DFT results

Compound; Symmetry; Case; Functional; Remark; Result; experiment
Sc₅Se₃; Pnma, No. 62; (021) slab; r²SCAN; -; workfunction 3.18 eV; -
CuCo₂(PO₄)₂; P1̄, No. 2; -; r²SCAN+U; -; volume 11.1 A^3/atom; -
Ga₂V₄O₁₁; P1̄, No. 2; -; r²SCAN+U; -; "D_calc 5.08 g/cm3; energy above the convex hull of competing phases 28 meV atom⁻¹"; -
BiAl(BO3)2; R-3; -; HSE06; -; smallest HSE06 direct gap between the first and second conduction bands near the band edge (up to 5 eV) 1.83 eV; -
BeCr₂O₄; Pnma, No. 62; temperature: 300; Boltzmann equation in PET-OMat, on a structure that the potential relaxed and DFT didn't; without scattering by spins; "directionally averaged lattice contribution to the thermal conductivity at room temperature (MLFF + BTE) 45.23 W/mK; largest eigenvalue of the κ_l tensor at room temperature (MLIP + BTE) 48.74 W/mK; smallest principal value of the MLIP-based BTE lattice thermal conductivity tensor at room temperature 39.21 W/mK; κ_L,max/κ_L,min at room temperature (MLIP, BTE) 1.24; average isotopically pure lattice thermal conductivity at room temperature (BTE, machine-learning potential) 45.85 W/mK; a-axis lattice thermal conductivity at room temperature (BTE, machine-learned potential) 39.21 W/mK"; -
CaAl₂O₄; P2₁, No. 4; -; r²SCAN+rVV10; -; "D_calc 2.98 g/cm3; energy above the convex hull of competing phases 36 meV atom⁻¹; atomisation energy per atom 6.36 eV atom⁻¹"; CaAl2O4 (monoclinic, P21/c): density 2.98 g/cm³ (298 K)
BeHgGe₂P₄; I4̄, No. 82; -; r²SCAN; -; computed direct band gap 1.39 eV; -
MgAlCrO₄; Imma, No. 74; (001) slab; r²SCAN+U; may be polar; surface formation energy 2.10 J/m^2; -
MgCdTe2; P-4m2; -; HSE06; -; computed direct band gap 2.37 eV; -
ordered Hf₀.₇₅Ti₀.₂₅C; Pm3̄m, No. 221; -; r²SCAN, for the best-conducting or the mean polarisation; above a zero of ε1 at 1.01 eV that is too damped to count; lowest plasmon energy for the electric field along the most conductive direction or averaged over directions 10.29 eV; -
Ag₂ZnGeTe₄; I4̄, No. 82; -; r²SCAN's bands fitted to HSE06's (with spin-orbit coupling); -; energy gap E_g of the band structure used, at the HSE06+SOC level 0.72 eV; -
Ca2LaRh; Cmcm; -; linear response in r²SCAN; -; electron-phonon coupling strength from r²SCAN with any correction for spin-orbit interaction 0.15; -